First-principles data

[B3LYP-D4/C-PCM] third transition state in the aqueous cleavage of the Si-O bond of Si(OH)3-OSO2OH (a cluster model of SiO2 in sulfuric acid) by H3PO4 with H3O⁺, 3 further explicit waters, etchant at 1 mol/L, its parts already together, associative path; at this point: Si-O breaks: Si–O distance to the leaving group = 2.201 Å, imaginary frequency magnitude = 81 cm^-1
[B3LYP-D4/C-PCM] intermediate 2 for H3O⁺-promoted hydrolysis of the Si–O bond of Si(OH)F2–OSiH3, a cluster model of SiO2, in water, 4 further explicit waters, etchant at 1 mol/L, associative path; at this point: adduct: Si–O distance to the leaving group = 1.652 Å
[B3LYP-D4/C-PCM] intermediate in the aqueous cleavage of the Si-O bond of Si(OH)3-OC(O)CH3 (a cluster model of deposited SiO2) by water, 3 further explicit waters, in pure water, associative path; at this point: adduct: Si–O distance to the leaving group = 1.849 Å
[B3LYP-D4/C-PCM] 2nd intermediate in Si-O cleavage with OH⁻(aq) as the etching species and the Si(OH)F2-OSiH3 cluster standing in for SiO2, 4 further explicit waters, etchant at 1 mol/L, associative path; at this point: adduct: Si–O distance to the leaving group = 1.688 Å
[B3LYP-D4/C-PCM] the third transition state in the aqueous cleavage of the Si-O bond of Si(OH)3-OH by HF, 6 further explicit waters, etchant at 1 mol/L, associative path; at this point: Si-O breaks: Si–O distance to the leaving group = 2.194 Å, imaginary frequency magnitude = 125 cm^-1
[B3LYP-D4/C-PCM] first intermediate in the aqueous cleavage of the Si-O bond of SiH(SiH3)2-OH (a cluster model of silicon) by water, 3 further explicit waters, in pure water, associative path; at this point: adduct: Si–O distance to the leaving group = 1.746 Å
[B3LYP-D4/C-PCM] first transition state in the aqueous cleavage of the Si-O bond of Si(NH2)(OH)2-OSiH3 (a cluster model of silicon oxynitride) by H3PO4 with H3O⁺, 3 further explicit waters, etchant at 1 mol/L, its parts already together, associative path; at this point: Si-O forms: Si–O distance to the leaving group = 1.629 Å, imaginary frequency magnitude = 79 cm^-1, Si···O distance for the bond being formed = 3.025 Å, angle between the forming bond and the leaving-group bond = 80 °
[B3LYP-D4/C-PCM] the second intermediate in the aqueous cleavage of the Si-O bond of Si(OSiH3)2(CH3)-OSiH3 (a cluster model of a low-k organosilicate) by water (helped by F⁻), 3 further explicit waters, etchant at 1 mol/L, associative path; at this point: adduct: Si–O distance to the leaving group = 1.928 Å
[B3LYP-D4/C-PCM] second transition state in the aqueous cleavage of the Si-O bond of Si(OH)-O at a corner of the cube Si8O12, whose other corners bear H (a cluster model of SiO2) by HF, 3 further explicit waters, etchant at 1 mol/L, associative path; at this point: Si-O breaks and 2 H transfers: Si–O distance to the leaving group = 1.970 Å, imaginary frequency magnitude = 651 cm^-1
[B3LYP-D4/C-PCM] the second transition state in the aqueous cleavage of the Si-O bond of Si(OH)3-OB(OH)3⁻ (a cluster model of borosilicate glass) by HF with HCl, 3 further explicit waters, etchant at 1 mol/L, its parts already together, associative path; at this point: H transfer: Si–O distance to the leaving group = 1.646 Å, imaginary frequency magnitude = 564 cm^-1
[B3LYP-D4/C-PCM] IM3 in the aqueous-phase reaction of OH⁻ with the Si-O bond of SiF3-OSi(OH)3 (SiO2 cluster model), 4 further explicit waters, etchant at 1 mol/L, associative path; at this point: adduct: Si–O distance to the leaving group = 1.711 Å
[B3LYP-D4/C-PCM] second intermediate in the aqueous cleavage of the Si-O bond of Si(OH)3-OC2H5 (a cluster model of deposited SiO2) by water (helped by H3PO4), 3 further explicit waters, etchant at 1 mol/L, associative path; at this point: adduct: Si–O distance to the leaving group = 2.053 Å
[B3LYP-D4/C-PCM] second transition state in the aqueous cleavage of the Si-O bond of Si(CH3)(OH)2-OSiH3 (a cluster model of a low-k organosilicate) by water, 4 further explicit waters, in pure water, associative path; at this point: Si-O breaks and H transfer: Si–O distance to the leaving group = 1.980 Å, imaginary frequency magnitude = 546 cm^-1
[B3LYP-D4/C-PCM] third transition state in the aqueous cleavage of the Si-O bond of SiF3-OHf(OH)3 (a cluster model of a silicate of Hf) by acid hydrolysis with H3O⁺, 3 further explicit waters, etchant at 1 mol/L, associative path; at this point: Si-O breaks: Si–O distance to the leaving group = 2.543 Å, imaginary frequency magnitude = 82 cm^-1
[B3LYP-D4/C-PCM] first intermediate in the aqueous cleavage of the Si-O bond of Si(OSiH3)3-OSiH3 (a cluster model of SiO2) by HF with H3PO4, 3 further explicit waters, etchant at 1 mol/L, its parts already together, associative path; at this point: adduct: Si–O distance to the leaving group = 1.783 Å, silicon–fluorine distance in the new bond = 1.729 Å, new bond–leaving group bond angle = 178 °
[B3LYP-D4/C-PCM] second intermediate in the aqueous cleavage of the Si-O bond of SiF2-O in the ring SiF2O(SiH2O)3 (a cluster model of SiO2) by H3PO4, 3 further explicit waters, etchant at 1 mol/L, associative path; at this point: adduct: Si–O distance to the leaving group = 1.903 Å
[B3LYP-D4/C-PCM] the intermediate in the aqueous cleavage of the Si-O bond of Si(OH)2-O in the ring Si(OH)2O(SiH2O)3 (a cluster model of SiO2) by HO2⁻ (keeping its O-O bond), 3 further explicit waters, etchant at 1 mol/L, associative path; at this point: adduct: Si–O distance to the leaving group = 1.689 Å
[B3LYP-D4/C-PCM] intermediate 2 for water attack cleaving the Si–O bond of SiF3–OSiH3, a cluster model of SiO2, in aqueous solution, 6 further explicit waters, in pure water, associative path; at this point: adduct: Si–O distance to the leaving group = 1.669 Å
[B3LYP-D4/C-PCM] SiF3-OSiH3 SiO2 cluster at the third intermediate of aqueous F⁻ cleavage of its Si-O bond, 4 further explicit waters, etchant at 1 mol/L, associative path; at this point: adduct: Si–O distance to the leaving group = 1.796 Å
[B3LYP-D4/C-PCM] first intermediate in the aqueous cleavage of the Si-O bond of Si(OSiH3)2(O⁻)-OSiH3 (a cluster model of SiO2 in an alkali) by HF with H3O⁺, 3 further explicit waters, etchant at 1 mol/L, its parts already together, associative path; at this point: adduct: Si–O distance to the leaving group = 1.764 Å, silicon–fluorine distance in the new bond = 1.755 Å, new bond–leaving group bond angle = 179 °
[B3LYP-D4/C-PCM] IM3 in the aqueous-phase reaction of HF2⁻ with the Si-O bond of SiF3-OSiH3 (SiO2 cluster model), 6 further explicit waters, etchant at 1 mol/L, associative path; at this point: adduct: Si–O distance to the leaving group = 1.870 Å
[B3LYP-D4/C-PCM] the intermediate in the aqueous cleavage of the Si-O bond of Si(OH)3-OSi(OH)3 (a cluster model of SiO2) by acid hydrolysis with H3O⁺, 6 further explicit waters, etchant at 1 mol/L, associative path; at this point: adduct: Si–O distance to the leaving group = 1.650 Å
[B3LYP-D4/C-PCM] second transition state in the aqueous cleavage of the Si-O bond of Si-OH at a corner of the cage Si4O6, whose other corners bear H (a cluster model of SiO2) by OH⁻, 3 further explicit waters, etchant at 1 mol/L, associative path; at this point: Si-O forms and 2 H transfers: Si–O distance to the leaving group = 1.838 Å, imaginary frequency magnitude = 1147 cm^-1, Si···O distance for the bond being formed = 1.897 Å, angle between the forming bond and the leaving-group bond = 89 °
[B3LYP-D4/C-PCM] second transition state in the aqueous cleavage of the Si-O bond of Si(OH)3-OC2H5 (a cluster model of deposited SiO2) by HF with H3O⁺, 3 further explicit waters, etchant at 1 mol/L, its parts already together, associative path; at this point: Si-O breaks: Si–O distance to the leaving group = 2.594 Å, imaginary frequency magnitude = 116 cm^-1
[B3LYP-D4/C-PCM] the first intermediate in the aqueous cleavage of the Si-O bond of SiF3-OSiH3 (a cluster model of SiO2) by F⁻, 1 further explicit water, etchant at 1 mol/L, associative path; at this point: adduct: Si–O distance to the leaving group = 1.656 Å
[B3LYP-D4/C-PCM] first TS on the Si–O cleavage pathway for water attack on the SiO2 model cluster Si(OH)2F-OSiH3 in aqueous solution, no further explicit waters, etchant at 1 mol/L, associative path; at this point: Si-O forms: Si–O distance to the leaving group = 1.623 Å, imaginary frequency magnitude = 139 cm^-1, Si···O distance for the bond being formed = 2.331 Å, angle between the forming bond and the leaving-group bond = 80 °
[B3LYP-D4/C-PCM] second transition state in the aqueous cleavage of the Si-O bond of Si(OH)3-OH by H3PO4, no further explicit waters, etchant at 1 mol/L, associative path; at this point: Si-O breaks: Si–O distance to the leaving group = 2.657 Å, imaginary frequency magnitude = 56 cm^-1
[B3LYP-D4/C-PCM] the second transition state in the aqueous cleavage of the Si-O bond of SiF-O at a corner of the cube Si8O12, whose other corners bear H (a cluster model of SiO2) by OH⁻, 3 further explicit waters, etchant at 1 mol/L, associative path; at this point: Si-O breaks: Si–O distance to the leaving group = 2.350 Å, imaginary frequency magnitude = 179 cm^-1
[B3LYP-D4/C-PCM] the first intermediate in the aqueous cleavage of the Si-O bond of Si(OH)3-OH by acid hydrolysis with H3O⁺, 6 further explicit waters, etchant at 1 mol/L, associative path; at this point: adduct: Si–O distance to the leaving group = 1.850 Å
[B3LYP-D4/C-PCM] first intermediate in the dissolution of SiO2 in water, hydrolysing the Si-O bond of the cluster model Si(OH)3-OSi(OSiH3)3, 3 further explicit waters, in pure water, associative path; at this point: adduct: Si–O distance to the leaving group = 1.716 Å
[B3LYP-D4/C-PCM] third transition state in the aqueous cleavage of the Si-O bond of Si(OSiH3)2(OH)-OH (a cluster model of SiO2) by HF with H3PO4, 3 further explicit waters, etchant at 1 mol/L, its parts already together, associative path; at this point: Si-O breaks: Si–O distance to the leaving group = 2.288 Å, imaginary frequency magnitude = 121 cm^-1
[B3LYP-D4/C-PCM] the second intermediate in the aqueous cleavage of the Si-O bond of Si(OSi(OH)3)F2-OSi(OH)3 (a cluster model of SiO2) by acid hydrolysis with H3O⁺, 3 further explicit waters, etchant at 1 mol/L, associative path; at this point: adduct: Si–O distance to the leaving group = 1.832 Å